Computed values

rev-vdW-DF2 predicts that the reaction Ir(CH2CHCH2)3(g) → Ir(s) + CH2CCH2(g) + 3 C2H2(g) + 5/2 H2(g) (remark: this method missed its lab check, putting depositions too far uphill) has an electronic energy change of the reaction, ΔE of 7.46 eV, a reaction free energy ΔG(T = 200 °C, p<sub>i</sub> = 1 bar for each gas) of 2.66 eV, a reaction free energy ΔG(T = 300 °C, p<sub>i</sub> = 1 bar for each gas) of 1.83 eV and a reaction free energy ΔG(T = 400 °C, p<sub>i</sub> = 1 bar for each gas) of 0.99 eV.
optB88-vdW//rev-vdW-DF2 gives the reaction Co(tmeda)Cl2(g) + H2O2(g) → Co(s) + tmeda(g) + O2(g) + 2 HCl(g) (tmeda: tetramethylethylenediamine) (remark: this method missed its lab check, putting depositions too far uphill) an electronic energy change of the reaction, ΔE of 2.26 eV, a reaction free energy ΔG(T = 200 °C, p<sub>i</sub> = 1 bar for each gas) of 0.68 eV, a reaction free energy ΔG(T = 300 °C, p<sub>i</sub> = 1 bar for each gas) of 0.42 eV and a reaction free energy ΔG(T = 400 °C, p<sub>i</sub> = 1 bar for each gas) of 0.15 eV.
RPBE//rev-vdW-DF2 gives the reaction HfCp2Cl2(g) + SiHCl3(g) + 7 H2(g) → HfSi(s) + 5 C2H4(g) + 5 HCl(g) (remark: this method missed its lab check, putting depositions too far uphill) an electronic energy change of the reaction, ΔE of 4.23 eV, a reaction free energy ΔG(T = 200 °C, p<sub>i</sub> = 1 bar for each gas) of 3.28 eV, a reaction free energy ΔG(T = 300 °C, p<sub>i</sub> = 1 bar for each gas) of 2.95 eV and a reaction free energy ΔG(T = 400 °C, p<sub>i</sub> = 1 bar for each gas) of 2.64 eV.
r2SCAN+rVV10//rev-vdW-DF2 predicts that the reaction 6 MoF5(g) → Mo(s) + 5 MoF6(g) (remark: this method missed its lab check, putting depositions too far uphill) has an electronic energy change of the reaction, ΔE of -2.60 eV, a reaction free energy ΔG(T = 200 °C, p<sub>i</sub> = 1 bar for each gas) of -0.38 eV, a reaction free energy ΔG(T = 300 °C, p<sub>i</sub> = 1 bar for each gas) of 0.06 eV and a reaction free energy ΔG(T = 400 °C, p<sub>i</sub> = 1 bar for each gas) of 0.50 eV.
rev-vdW-DF2 predicts that the reaction Ru(CH2CHCHCH2)(CO)3(g) + 0.6136 chd(g) → Ru(s) + 21/22 C6H6(g) + 19/22 CH2CHCHCH2(g) + 3/2 CO2(g) (chd: 1,3-cyclohexadiene) (remark: this method missed its lab check, putting depositions too far uphill) has an electronic energy change of the reaction, ΔE of -1.11 eV, a reaction free energy ΔG(T = 200 °C, p<sub>i</sub> = 1 bar for each gas) of -2.08 eV, a reaction free energy ΔG(T = 300 °C, p<sub>i</sub> = 1 bar for each gas) of -2.28 eV and a reaction free energy ΔG(T = 400 °C, p<sub>i</sub> = 1 bar for each gas) of -2.47 eV.
r2SCAN+rVV10//rev-vdW-DF2 gives the reaction 5/3 Al(CH3CH(CH2)CH3)3(g) + Co(tmeda)Cl2(g) → CoAl(s) + 2/3 AlCl3(g) + tmeda(g) + 5 CH3C(CH2)CH3(g) + 5/2 H2(g) (tmeda: tetramethylethylenediamine) (remark: this method missed its lab check, putting depositions too far uphill) an electronic energy change of the reaction, ΔE of 2.22 eV, a reaction free energy ΔG(T = 200 °C, p<sub>i</sub> = 1 bar for each gas) of -3.09 eV, a reaction free energy ΔG(T = 300 °C, p<sub>i</sub> = 1 bar for each gas) of -4.02 eV and a reaction free energy ΔG(T = 400 °C, p<sub>i</sub> = 1 bar for each gas) of -4.96 eV.
r2SCAN+rVV10//rev-vdW-DF2 predicts that the reaction W((CH3)3CN)2(N(CH3)2)2(g) + 12 H2O(g) → W(s) + 12 CO(g) + 27 H2(g) + 2 N2(g) (remark: this method missed its lab check, putting depositions too far uphill) has an electronic energy change of the reaction, ΔE of 29.22 eV, a reaction free energy ΔG(T = 200 °C, p<sub>i</sub> = 1 bar for each gas) of 5.97 eV, a reaction free energy ΔG(T = 300 °C, p<sub>i</sub> = 1 bar for each gas) of 2.35 eV and a reaction free energy ΔG(T = 400 °C, p<sub>i</sub> = 1 bar for each gas) of -1.32 eV.
rev-vdW-DF2 gives the reaction Rh(EtCp)(chd)(g) + 13/2 O3(g) → Rh(s) + C6H6(g) + 7 CO2(g) + 11/2 H2O(g) (chd: 1,3-cyclohexadiene) (remark: this method missed its lab check, putting depositions too far uphill) an electronic energy change of the reaction, ΔE of -49.29 eV, a reaction free energy ΔG(T = 200 °C, p<sub>i</sub> = 1 bar for each gas) of -53.13 eV, a reaction free energy ΔG(T = 300 °C, p<sub>i</sub> = 1 bar for each gas) of -53.98 eV and a reaction free energy ΔG(T = 400 °C, p<sub>i</sub> = 1 bar for each gas) of -54.81 eV.
r2SCAN+rVV10//rev-vdW-DF2 predicts that the reaction Co(acac)2(g) + 2 SiH2I2(g) → CoSi2(s) + 3/2 CH3CCC(CH3)O(g) + 5/2 CO(g) + 5/2 H2(g) + 4 HI(g) (acac: acetylacetonate) (remark: this method missed its lab check, putting depositions too far uphill) has an electronic energy change of the reaction, ΔE of 8.94 eV, a reaction free energy ΔG(T = 200 °C, p<sub>i</sub> = 1 bar for each gas) of 2.73 eV, a reaction free energy ΔG(T = 300 °C, p<sub>i</sub> = 1 bar for each gas) of 1.64 eV and a reaction free energy ΔG(T = 400 °C, p<sub>i</sub> = 1 bar for each gas) of 0.54 eV.
rev-vdW-DF2 predicts that the reaction Ti(CH3)2Cp2(g) + 1/2 Si2Cl6(g) + 11/2 H2(g) → TiSi(s) + 6 C2H4(g) + 3 HCl(g) (remark: this method missed its lab check, putting depositions too far uphill) has an electronic energy change of the reaction, ΔE of 3.29 eV, a reaction free energy ΔG(T = 200 °C, p<sub>i</sub> = 1 bar for each gas) of 1.56 eV, a reaction free energy ΔG(T = 300 °C, p<sub>i</sub> = 1 bar for each gas) of 1.11 eV and a reaction free energy ΔG(T = 400 °C, p<sub>i</sub> = 1 bar for each gas) of 0.68 eV.
r2SCAN+rVV10//rev-vdW-DF2 predicts that the reaction Ru(dmbd)(CO)3(g) + 6 AlH3(N(CH3)3)(g) → RuAl6(s) + 6 N(CH3)3(g) + 2 CH3CHCH2(g) + 3 CO(g) + 8 H2(g) (dmbd: 2,3-dimethylbutadiene) (remark: this method missed its lab check, putting depositions too far uphill) has an electronic energy change of the reaction, ΔE of 0.72 eV, a reaction free energy ΔG(T = 200 °C, p<sub>i</sub> = 1 bar for each gas) of -7.15 eV, a reaction free energy ΔG(T = 300 °C, p<sub>i</sub> = 1 bar for each gas) of -8.69 eV and a reaction free energy ΔG(T = 400 °C, p<sub>i</sub> = 1 bar for each gas) of -10.24 eV.
optB88-vdW//rev-vdW-DF2 gives the reaction TiF4(g) + 1/2 H2(g) + NH3(g) → TiN(s) + 4 HF(g) (remark: this method missed its lab check, putting depositions too far uphill) an electronic energy change of the reaction, ΔE of 2.89 eV, a reaction free energy ΔG(T = 200 °C, p<sub>i</sub> = 1 bar for each gas) of 2.02 eV, a reaction free energy ΔG(T = 300 °C, p<sub>i</sub> = 1 bar for each gas) of 1.85 eV and a reaction free energy ΔG(T = 400 °C, p<sub>i</sub> = 1 bar for each gas) of 1.67 eV.
optB88-vdW//rev-vdW-DF2 predicts that the reaction NiCp2(g) + 3 SiH2I2(g) → NiSi2(s) + CpH(g) + 5/2 C2H4(g) + SiI2(g) + 2 I2(g) (remark: this method missed its lab check, putting depositions too far uphill) has an electronic energy change of the reaction, ΔE of 1.66 eV, a reaction free energy ΔG(T = 200 °C, p<sub>i</sub> = 1 bar for each gas) of 0.27 eV, a reaction free energy ΔG(T = 300 °C, p<sub>i</sub> = 1 bar for each gas) of -0.07 eV and a reaction free energy ΔG(T = 400 °C, p<sub>i</sub> = 1 bar for each gas) of -0.40 eV.
optB88-vdW//rev-vdW-DF2 gives the reaction TiCpCl3(g) + 15 AlH(CH3)2(g) → Al3Ti(s) + AlCp(g) + 10 Al(CH3)3(g) + AlCl3(g) + 15/2 H2(g) (remark: this method missed its lab check, putting depositions too far uphill) an electronic energy change of the reaction, ΔE of -5.14 eV, a reaction free energy ΔG(T = 200 °C, p<sub>i</sub> = 1 bar for each gas) of -5.48 eV, a reaction free energy ΔG(T = 300 °C, p<sub>i</sub> = 1 bar for each gas) of -5.61 eV and a reaction free energy ΔG(T = 400 °C, p<sub>i</sub> = 1 bar for each gas) of -5.73 eV.
r2SCAN+rVV10//rev-vdW-DF2 predicts that the reaction Zr(N(CH3)2)4(g) + 7 AlH3(N(CH3)3)(g) → ZrAl3(s) + 4 AlH2(N(CH3)2)(g) + 7 N(CH3)3(g) + 13/2 H2(g) (remark: this method missed its lab check, putting depositions too far uphill) has an electronic energy change of the reaction, ΔE of 2.32 eV, a reaction free energy ΔG(T = 200 °C, p<sub>i</sub> = 1 bar for each gas) of -3.82 eV, a reaction free energy ΔG(T = 300 °C, p<sub>i</sub> = 1 bar for each gas) of -4.99 eV and a reaction free energy ΔG(T = 400 °C, p<sub>i</sub> = 1 bar for each gas) of -6.16 eV.
optB88-vdW//rev-vdW-DF2 predicts that the reaction 1.723 W(s) + HCOOH(g) → 0.04255 W17O47(s) + WC(s) + H2(g) (remark: not checked against measurements) has an electronic energy change of the reaction, ΔE of -3.01 eV, a reaction free energy ΔG(T = 200 °C, p<sub>i</sub> = 1 bar for each gas) of -2.86 eV, a reaction free energy ΔG(T = 300 °C, p<sub>i</sub> = 1 bar for each gas) of -2.78 eV and a reaction free energy ΔG(T = 400 °C, p<sub>i</sub> = 1 bar for each gas) of -2.71 eV.